Computed values

According to GGA-PBEsol, YRuPd (space group Imma) has an E<sub>f</sub> of -0.50 eV/atom.

At the HSE level, PdAu (space group Pm-3m) ((1,1) superlattice) shows a calculated VBM–CBM gap of 0.00 eV.